Computed values

CuGaSeTe [Cc, No. 9], (0 1 0) face, 12.5-Å-thick slab
functional: MACE-MPA-0 (machine-learned potential)
γ$_{surf}$: 0.31 J/m²

chalcopyrite LiInTe$_{2}$, (1 1 0) face, 13.8-Å-thick slab
functional: PET-OMat-S (machine-learned potential)
γ$_{surf}$: 0.28 J/m²

SiC [R3m, No. 160], (11-20) face, 6.2-Å-thick slab
functional: DFT (PBEsol)
γ$_{surf}$: 2.82 J/m²
experiment: SiC (hexagonal, P63mc): mean surface energy = 3 J/m²

Cd2AsCl [P3m1], (11-20) surface, 4.5 Å film
functional: r2SCAN+D3(BJ)
remark: doubtful: it includes the strain energy of another functional's geometry
γ$_{surf}$: 0.22 J/m²

α-cristobalite SiO2 [P43212], (100) surface, 7.5 Å film
functional: PBE+D3(BJ)
remark: doubtful: it includes the strain energy of another functional's geometry
γ$_{surf}$: 0.61 J/m²
experiment: SiO2 (phase not stated): mean surface energy = 0.3 J/m²

phi-AgIn2 [I4/mcm], (101) surface, 11.2 Å film
functional: DFT (PBE)
γ$_{surf}$: 0.45 J/m²

ordered Ga$_{0.5}$Al$_{1.5}$S$_{3}$ [Cm, No. 8], (0 1 0) face, 7.2-Å-thick slab
functional: DFT (PBEsol)
γ$_{surf}$: 0.55 J/m²

ordered Zr$_{0.5}$Ti$_{0.5}$Si$_{2}$ [Amm2, No. 38], (0 1 0) face, 7.2-Å-thick slab
functional: PET-OMat-S (machine-learned potential)
γ$_{surf}$: 1.81 J/m²

ordered Hf$_{0.5}$Ti$_{0.5}$GeSi [C2, No. 5], (1 0 0) face, 8.8-Å-thick slab
functional: DFT (r2SCAN)
remark: doubtful: it includes the strain energy of another functional's geometry
γ$_{surf}$: 1.56 J/m²

TiNbB$_{2}$ [Amm2, No. 38], (0 1 0) face, 9.9-Å-thick slab
functional: MACE-MPA-0 (machine-learned potential)
γ$_{surf}$: 3.13 J/m²

o-ZrRuP, (0 1 0) face, 7.7-Å-thick slab
functional: DFT (PBE)
remark: doubtful: it includes the strain energy of another functional's geometry
γ$_{surf}$: 2.29 J/m²

PtTe$_{2}$ [P-3m1, No. 164], (11-20) face, 8.1-Å-thick slab
functional: DFT (PBEsol)
remark: doubtful: it includes the strain energy of another functional's geometry
γ$_{surf}$: 0.95 J/m²